Simulation summary

Q: What does r²SCAN on HSE06 geometries give for a zinc divacancy (v(Zn)–v(Zn)) in indium gallium zinc oxide in P2/m, monoclinic (Ga and Zn ordered in rows, charge -1, spin 1/2, about C1 symmetry, nucleus: In with 6 O at 2.08 to 2.27 Å, 4.67 Å from the atom with the most spin) (remark: the isotropic part lacks core polarization)?
A: The isotropic hyperfine coupling constant a_iso for ¹¹⁵In is -0.40 MHz and the axial hyperfine parameter b for indium-115 (with A∥ = a + 2b) is 0.78 MHz.

Q: What does DD-PBE0 on HSE06 geometries give for Ti on In's site next to interstitial O in bixbyite In2O3 in Ia-3 (charge 0, spin 1/2, on the In site with 6 O at a mean 2.19 Å, about C1 symmetry, nucleus: In with 6 O at 2.13 to 2.25 Å, 3.03 Å from the atom with the most spin) (remark: this charge is never the stable one; the isotropic part lacks core polarization)?
A: The isotropic hyperfine coupling constant a_iso for ¹¹⁵In is -44.6 MHz and the axial hyperfine parameter b for indium-115 (with A∥ = a + 2b) is -1.40 MHz.